DFT results

r²SCAN+rVV10 predicts that LaScSb [I4/mmm] has a u_rms of La along c at 298 K of 0.089 angstrom, an rms displacement of La perpendicular to c at 298 K of 0.088 angstrom, a u_rms of Sc along c at 298 K of 0.089 angstrom, an rms displacement of Sc perpendicular to c at 298 K of 0.115 angstrom, a u_rms of Sb along c at 298 K of 0.087 angstrom and an rms displacement of Sb perpendicular to c at 298 K of 0.087 angstrom. r²SCAN+rVV10 predicts that Cs2IrOCl5 [Cmcm] has a √⟨u_a²⟩ of Cs at 298 K of 0.158 angstrom, an rms displacement of Cs along the b axis at 298 K of 0.160 angstrom, a u_rms of Cs along c at 298 K of 0.166 angstrom, a √⟨u_a²⟩ of Ir at 298 K of 0.124 angstrom, an rms displacement of Ir along the b axis at 298 K of 0.129 angstrom and a u_rms of Ir along c at 298 K of 0.125 angstrom. r²SCAN+rVV10 predicts that Ba3ThSe7 [Imm2] has a √⟨u_a²⟩ of Se at 298 K of 0.111 angstrom, an rms displacement of Se along the b axis at 298 K of 0.112 angstrom and a u_rms of Se along c at 298 K of 0.115 angstrom. r2SCAN predicts that Ba2Cu3O5 [Immm] has a √⟨u_a²⟩ of O at 298 K of 0.097 angstrom, an rms displacement of O along the b axis at 298 K of 0.087 angstrom and a u_rms of O along c at 298 K of 0.108 angstrom. r2SCAN gives Na2SnTeO6 [P21/c] a √⟨u_a²⟩ of Te at 298 K of 0.049 angstrom, an rms displacement of Te along the b axis at 298 K of 0.048 angstrom, a u_rms of Te along c at 298 K of 0.049 angstrom, a √⟨u_a²⟩ of O at 298 K of 0.080 angstrom, an rms displacement of O along the b axis at 298 K of 0.084 angstrom and a u_rms of O along c at 298 K of 0.082 angstrom. r2SCAN predicts that Na6Pb3P4S16 [R3m] has a u_rms of S along c at 298 K of 0.137 angstrom and an rms displacement of S perpendicular to c at 298 K of 0.135 angstrom. r2SCAN predicts that Sm2O2(CN2) [P-3m1] has a u_rms of Sm along c at 298 K of 0.072 angstrom, an rms displacement of Sm perpendicular to c at 298 K of 0.071 angstrom, a u_rms of C along c at 298 K of 0.078 angstrom, an rms displacement of C perpendicular to c at 298 K of 0.091 angstrom, a u_rms of O along c at 298 K of 0.085 angstrom and an rms displacement of O perpendicular to c at 298 K of 0.080 angstrom. r2SCAN predicts that BaPr2CoS5 [I4/mcm] has a u_rms of S along c at 298 K of 0.099 angstrom and an rms displacement of S perpendicular to c at 298 K of 0.102 angstrom. r2SCAN gives Mg2ZnN2 [I4/mmm] a u_rms of Mg along c at 298 K of 0.070 angstrom, an rms displacement of Mg perpendicular to c at 298 K of 0.076 angstrom, a u_rms of Zn along c at 298 K of 0.061 angstrom, an rms displacement of Zn perpendicular to c at 298 K of 0.091 angstrom, a u_rms of N along c at 298 K of 0.068 angstrom and an rms displacement of N perpendicular to c at 298 K of 0.078 angstrom. r2SCAN gives bismuth tungstate [Pca21] a √⟨u_a²⟩ of O at 298 K of 0.097 angstrom, an rms displacement of O along the b axis at 298 K of 0.096 angstrom and a u_rms of O along c at 298 K of 0.094 angstrom. r²SCAN+U gives cobalt orthovanadate [Cmc21] a √⟨u_a²⟩ of O at 298 K of 0.082 angstrom, an rms displacement of O along the b axis at 298 K of 0.083 angstrom and a u_rms of O along c at 298 K of 0.082 angstrom. r²SCAN+U gives CaMg30VO32 [P4/mmm] a u_rms of O along c at 298 K of 0.063 angstrom and an rms displacement of O perpendicular to c at 298 K of 0.063 angstrom. r²SCAN+rVV10 gives BaGaAlTe4 [P4/nbm] a u_rms of Ba along c at 298 K of 0.152 angstrom, an rms displacement of Ba perpendicular to c at 298 K of 0.121 angstrom, a u_rms of Ga along c at 298 K of 0.103 angstrom, an rms displacement of Ga perpendicular to c at 298 K of 0.128 angstrom, a u_rms of Al along c at 298 K of 0.098 angstrom and an rms displacement of Al perpendicular to c at 298 K of 0.126 angstrom. r2SCAN gives AgCrSnSe2S2 [Imm2] a √⟨u_a²⟩ of S at 298 K of 0.093 angstrom, an rms displacement of S along the b axis at 298 K of 0.093 angstrom and a u_rms of S along c at 298 K of 0.092 angstrom. r²SCAN+rVV10 gives C7H7CoNO6 [C2/c] a √⟨u_a²⟩ of N at 298 K of 0.097 angstrom, an rms displacement of N along the b axis at 298 K of 0.086 angstrom, a u_rms of N along c at 298 K of 0.156 angstrom, a √⟨u_a²⟩ of H at 298 K of 0.173 angstrom, an rms displacement of H along the b axis at 298 K of 0.149 angstrom and a u_rms of H along c at 298 K of 0.214 angstrom. r²SCAN+rVV10 gives KTlO [C2/m] a √⟨u_a²⟩ of K at 298 K of 0.134 angstrom, an rms displacement of K along the b axis at 298 K of 0.132 angstrom, a u_rms of K along c at 298 K of 0.134 angstrom, a √⟨u_a²⟩ of Tl at 298 K of 0.126 angstrom, an rms displacement of Tl along the b axis at 298 K of 0.116 angstrom and a u_rms of Tl along c at 298 K of 0.124 angstrom. r2SCAN predicts that SrPtSbO6 [P312] has a u_rms of Sr along c at 298 K of 0.080 angstrom, an rms displacement of Sr perpendicular to c at 298 K of 0.096 angstrom, a u_rms of Pt along c at 298 K of 0.078 angstrom, an rms displacement of Pt perpendicular to c at 298 K of 0.065 angstrom, a u_rms of Sb along c at 298 K of 0.084 angstrom and an rms displacement of Sb perpendicular to c at 298 K of 0.069 angstrom. r²SCAN+U gives BaCrF5 [P212121] a √⟨u_a²⟩ of Ba at 298 K of 0.103 angstrom, an rms displacement of Ba along the b axis at 298 K of 0.097 angstrom, a u_rms of Ba along c at 298 K of 0.091 angstrom, a √⟨u_a²⟩ of Cr at 298 K of 0.086 angstrom, an rms displacement of Cr along the b axis at 298 K of 0.084 angstrom and a u_rms of Cr along c at 298 K of 0.078 angstrom. r²SCAN+rVV10 gives BaY2Se4 [Pnma] a √⟨u_a²⟩ of Ba at 298 K of 0.101 angstrom, an rms displacement of Ba along the b axis at 298 K of 0.091 angstrom, a u_rms of Ba along c at 298 K of 0.102 angstrom, a √⟨u_a²⟩ of Y at 298 K of 0.096 angstrom, an rms displacement of Y along the b axis at 298 K of 0.086 angstrom and a u_rms of Y along c at 298 K of 0.090 angstrom. r2SCAN gives La2ZnRuO6 [R-3] a u_rms of O along c at 298 K of 0.113 angstrom and an rms displacement of O perpendicular to c at 298 K of 0.095 angstrom. r²SCAN+U predicts that NiSbAsO6 [P-31c] has a u_rms of O along c at 298 K of 0.072 angstrom and an rms displacement of O perpendicular to c at 298 K of 0.067 angstrom. r²SCAN+U predicts that monoclinic FePO4·2H2O has a √⟨u_a²⟩ of Fe at 298 K of 0.075 angstrom, an rms displacement of Fe along the b axis at 298 K of 0.075 angstrom, a u_rms of Fe along c at 298 K of 0.083 angstrom, a √⟨u_a²⟩ of H at 298 K of 0.148 angstrom, an rms displacement of H along the b axis at 298 K of 0.175 angstrom and a u_rms of H along c at 298 K of 0.176 angstrom. r2SCAN gives BaY2PtO5 [P4/mbm] a u_rms of Ba along c at 298 K of 0.094 angstrom, an rms displacement of Ba perpendicular to c at 298 K of 0.079 angstrom, a u_rms of Y along c at 298 K of 0.068 angstrom, an rms displacement of Y perpendicular to c at 298 K of 0.066 angstrom, a u_rms of Pt along c at 298 K of 0.050 angstrom and an rms displacement of Pt perpendicular to c at 298 K of 0.060 angstrom. r²SCAN+U gives CoGe(BO3)2 [R-3] a u_rms of Co along c at 298 K of 0.070 angstrom, an rms displacement of Co perpendicular to c at 298 K of 0.063 angstrom, a u_rms of Ge along c at 298 K of 0.058 angstrom, an rms displacement of Ge perpendicular to c at 298 K of 0.051 angstrom, a u_rms of B along c at 298 K of 0.071 angstrom and an rms displacement of B perpendicular to c at 298 K of 0.058 angstrom.